First-principles data

When Li on Ti's site in amorphous Ti38B25N37 (mean over sites) is calculated with r2SCAN (remark: a learned potential made the glass), the QTAIM charge of Li is 0.88 e, the V_B(Li) is 3.0 Å³, the μ(Li) is 0 μB and the d_NN of Li is 2.00 angstrom.
When lithium replacing niobium in N3Nb4 (I4/mmm, #139) (the lowest of the inequivalent sites) is calculated with r2SCAN, the q_Bader(Li) is 0.88 e, the Li magnetic moment is 0 μB, the trace of the relaxation volume tensor is -2.8 Å³ and the minimum Li-N distance is 2.15 angstrom.
We ran r2SCAN on Li on Zr's site in amorphous Ru50Zr50 (mean over sites) (remark: a learned potential made the glass) and found that its QTAIM charge of Li is 0.84 e, its V_B(Li) is 3.4 Å³, its μ(Li) is 0 μB and its d_NN of Li is 2.64 angstrom.
We ran r2SCAN on Li interstitial in a-W2C (relaxed from the largest voids, mean over sites) (remark: a learned potential made the glass) and found that its electrons lost by Li at the lowest-barrier hop's transition state (Bader analysis) is 0.80 e, its volume enclosed by the zero-flux surfaces around Li at the lowest-barrier hop's saddle point is 2.5 Å³, its local magnetic moment of Li at the transition state of the lowest-barrier jump is 0 μB and its Li nearest-neighbor distance in the transition state of the easiest hop is 1.95 angstrom.
When Li migration by the vacancy mechanism in W (Pm-3n) (on W's site, paired with a vacancy of W) is calculated with r2SCAN, the Q_Bader(Li), lowest-energy state is 0.84 e, the m_Li, lowest-energy state is 0 μB, the defect-induced volume change upon relaxation, lowest-energy state is -7.4 Å³ and the closest Li-W contact in the lowest-energy structure is 2.69 angstrom.